PBEsol predicts that tetragonal CuCaAsN in P4/nmm, no. 129 has an intrinsic resistivity at 300 K of 15.9 μΩ cm.
PET-OMat-S (machine-learned potential) predicts that CdTlSbTe in R3m has a second-order elastic constant C44 of 10.51 GPa, a polycrystalline Poisson's ratio ν (Hill average) of 0.329, an aggregate compressional wave velocity V_P of 2.806 km s⁻¹, a transverse elastic wave velocity in the polycrystal of 1.415 km s⁻¹ and an elastic-constant Debye temperature T_D of 140.5 K.
PBEsol gives monoclinic BiCdS2I in C2/m, no. 12 (constrained to the MgBiS2I lattice) (remark: without LO-TO splitting) a highest Γ-point phonon frequency of 295 1/cm.
PET-OMAD-S (machine-learned potential) gives Ba3MgZn2Cu6 in C2/m a volume per atom of 22.4 Å3/atom.
MACE-MPA-0 (machine-learned potential) gives Ge2SiC in P-4m2 (remark: doubtful: it relaxed to a cell whose proportions differ from the given one's by over 8%) a volume per atom of 16.0 Å3/atom.
HSE06 gives monoclinic PdKCs2Cl5F in Cm, no. 8 (constrained to the Rb2KPdCl5F lattice) a theoretical band-gap energy of 0.00 eV.
PBEsol gives hexagonal Al2Pt3La in P6/mmm, no. 191 ([0001]–[11-20] shear strain: +6.75%) an electronic DOS in a window of about ±0.2 eV centered on the Fermi energy of 0.331 states/eV per atom, a strain energy of 17.82 meV per atom and a τ of 4.736 GPa.
r2SCAN gives tetragonal In2Au in I4/mcm, no. 140 (remark: without LO-TO splitting) a highest Γ-point phonon frequency of 145 1/cm.